Calculated properties

With scalar-relativistic LDA, we obtain for an isolated pair of neutral Y and Xe atoms (lowest electronic state found, head-on collision, by centre-of-mass energy) (remark: not checked against measurements) a distance of closest approach (at 1000 eV) of 0.705 Å and a distance of closest approach (at 3000 eV) of 0.4997 Å.
With scalar-relativistic ωB97M-V, we obtain for the isolated neutral Ti–Os diatomic system (lowest electronic state found, head-on collision, by centre-of-mass energy) (remark: not checked against measurements) a distance of closest approach (at 300 eV) of 0.841 Å, a distance of closest approach (at 1000 eV) of 0.628 Å and a distance of closest approach (at 3000 eV) of 0.4497 Å.
Calculations on the isolated neutral Au–Hg diatomic system (lowest electronic state found, head-on collision, by centre-of-mass energy) with scalar-relativistic PBE0 (remark: not checked against measurements) yield a distance of closest approach (at 1000 eV) of 0.798 Å and a distance of closest approach (at 3000 eV) of 0.599 Å.
With scalar-relativistic ωB97M-V, we obtain for an isolated pair of neutral Na and Ga atoms (lowest electronic state found, head-on collision, by centre-of-mass energy) (remark: not checked against measurements) a distance of closest approach (at 1000 eV) of 0.4382 Å and a distance of closest approach (at 3000 eV) of 0.2887 Å.
Calculations on the isolated neutral Pd–Pt diatomic system (lowest electronic state found, head-on collision, by centre-of-mass energy) with scalar-relativistic ωB97M-V (remark: not checked against measurements) yield a distance of closest approach (at 300 eV) of 0.974 Å, a distance of closest approach (at 1000 eV) of 0.740 Å and a distance of closest approach (at 3000 eV) of 0.545 Å.
Calculations on an isolated pair of neutral Rh and La atoms (lowest electronic state found, head-on collision, by centre-of-mass energy) with scalar-relativistic PBE0 (remark: not checked against measurements) yield a distance of closest approach (at 1 eV) of 1.694 Å, a distance of closest approach (at 3 eV) of 1.654 Å, a distance of closest approach (at 10 eV) of 1.554 Å, a distance of closest approach (at 30 eV) of 1.401 Å, a distance of closest approach (at 100 eV) of 1.183 Å and a distance of closest approach (at 300 eV) of 0.966 Å.
Calculations on the isolated neutral P–Ru diatomic system (lowest electronic state found, head-on collision, by centre-of-mass energy) with scalar-relativistic LDA (remark: not checked against measurements) yield a distance of closest approach (at 1 eV) of 1.536 Å, a distance of closest approach (at 3 eV) of 1.491 Å, a distance of closest approach (at 10 eV) of 1.381 Å, a distance of closest approach (at 30 eV) of 1.216 Å, a distance of closest approach (at 100 eV) of 0.992 Å and a distance of closest approach (at 300 eV) of 0.771 Å.
Calculations on the isolated neutral S–Cl diatomic system (lowest electronic state found, head-on collision, by centre-of-mass energy) with scalar-relativistic MP2 (remark: not checked against measurements) yield a distance of closest approach (at 1 eV) of 1.553 Å, a distance of closest approach (at 3 eV) of 1.490 Å, a distance of closest approach (at 10 eV) of 1.358 Å, a distance of closest approach (at 30 eV) of 1.179 Å, a distance of closest approach (at 100 eV) of 0.936 Å and a distance of closest approach (at 300 eV) of 0.667 Å.
With scalar-relativistic LDA, we obtain for the isolated neutral He–Se diatomic system (lowest electronic state found, head-on collision, by centre-of-mass energy) (remark: not checked against measurements) a distance of closest approach (at 1 eV) of 1.681 Å, a distance of closest approach (at 3 eV) of 1.256 Å, a distance of closest approach (at 10 eV) of 1.015 Å, a distance of closest approach (at 30 eV) of 0.810 Å, a distance of closest approach (at 100 eV) of 0.589 Å and a distance of closest approach (at 300 eV) of 0.3935 Å.
Calculations on the isolated neutral Xe–Ta diatomic system (lowest electronic state found, head-on collision, by centre-of-mass energy) with scalar-relativistic ωB97M-V (remark: not checked against measurements; lacks spin-orbit coupling, which matters here) yield a distance of closest approach (at 1 eV) of 2.531 Å, a distance of closest approach (at 3 eV) of 2.235 Å, a distance of closest approach (at 10 eV) of 1.916 Å, a distance of closest approach (at 30 eV) of 1.617 Å and a distance of closest approach (at 100 eV) of 1.292 Å.
Calculations on the isolated neutral Kr–Pb diatomic system (lowest electronic state found, head-on collision, by centre-of-mass energy) with scalar-relativistic MP2 (remark: not checked against measurements) yield a distance of closest approach (at 300 eV) of 0.977 Å, a distance of closest approach (at 1000 eV) of 0.723 Å and a distance of closest approach (at 3000 eV) of 0.524 Å.
With scalar-relativistic CCSD(T), we obtain for the isolated neutral Cl–Ru diatomic system (lowest electronic state found, head-on collision, by centre-of-mass energy) (remark: not checked against measurements) a distance of closest approach (at 1 eV) of 1.683 Å, a distance of closest approach (at 3 eV) of 1.617 Å, a distance of closest approach (at 10 eV) of 1.469 Å, a distance of closest approach (at 30 eV) of 1.263 Å, a distance of closest approach (at 100 eV) of 1.013 Å and a distance of closest approach (at 300 eV) of 0.794 Å.
With scalar-relativistic ωB97M-V, we obtain for an isolated pair of neutral In and I atoms (lowest electronic state found, head-on collision, by centre-of-mass energy) (remark: not checked against measurements) a distance of closest approach (at 1000 eV) of 0.736 Å and a distance of closest approach (at 3000 eV) of 0.530 Å.
Calculations on the isolated neutral Sn–Ir diatomic system (lowest electronic state found, head-on collision, by centre-of-mass energy) with scalar-relativistic r2SCAN (remark: not checked against measurements; lacks spin-orbit coupling, which matters here) yield a distance of closest approach (at 1 eV) of 1.899 Å, a distance of closest approach (at 3 eV) of 1.843 Å, a distance of closest approach (at 10 eV) of 1.705 Å, a distance of closest approach (at 30 eV) of 1.509 Å, a distance of closest approach (at 100 eV) of 1.250 Å and a distance of closest approach (at 300 eV) of 1.001 Å.
With scalar-relativistic PBE0, we obtain for the isolated neutral Cu–Br diatomic system (lowest electronic state found, head-on collision, by centre-of-mass energy) (remark: not checked against measurements) a distance of closest approach (at 1000 eV) of 0.581 Å and a distance of closest approach (at 3000 eV) of 0.4041 Å.
Calculations on the isolated neutral Sr–Nb diatomic system (lowest electronic state found, head-on collision, by centre-of-mass energy) with scalar-relativistic MP2 (remark: not checked against measurements; less sure, as one determinant describes the pair poorly) yield a distance of closest approach (at 1 eV) of 2.237 Å.